Computed values

Task: estimate the result of a mean-field microkinetic model on r2SCAN+rVV10//rev-vdW-DF2 (worse than guessing on published processes) for Mo growth on Mo(110) by thermal ALD, half-cycle A: MoO₂Br₂, half-cycle B: CH₃OH (doses: 10 Pa for 2 s then 100 Pa for 10 s, with 5 s purges) (remark: this model missed its lab check; saturation is unsure, as dense layers rebuild the surface; no growth of Mo, with solid MoO2 favoured; that may be false, as this functional puts deposition too far uphill).
Answer: net Mo growth per cycle (300 °C) 0.00 atoms/nm²

Task: estimate the result of a mean-field microkinetic model on optB88-vdW//rev-vdW-DF2 (worse than guessing on published processes) for thermal ALD of Mo₂N by sequential MoF₅ and then N₂H₄ exposures on Mo/N-terminated β-phase Mo₂N(001) (doses: 10 Pa for 2 s then 100 Pa for 10 s, with 5 s purges) (remark: this model missed its lab check; the model lacks some of a nitride's states, so a lack of growth may be false; growth from the precursor alone may be false; saturation is unsure, as dense layers rebuild the surface; no growth of Mo2N; that may be false, as this functional puts deposition too far uphill; the outcome rests on a by-product's vapour pressure, which is very unsure).
Answer: net Mo growth per cycle (200 °C) 0.00 atoms/nm² and net N growth per cycle (200 °C) 0.00 atoms/nm²

Q: What does a mean-field microkinetic model on RPBE//rev-vdW-DF2 (worse than guessing on published processes) give for thermal MoBr₄/Si₂Cl₆/H₂ ALD of MoSi₂ on tetragonal MoSi₂(110) with Mo/Si termination (doses: 10 Pa for 2 s then 100 Pa for 10 s then 100 Pa for 10 s, with 5 s purges) (remark: this model missed its lab check; growth from the precursor alone may be false; some by-products' volatility is assumed; no growth of MoSi2; that may be false, as this functional puts deposition too far uphill)?
A: The net Mo growth per cycle (100 °C) is 0.041 atoms/nm² and the net Si growth per cycle (100 °C) is 0.081 atoms/nm².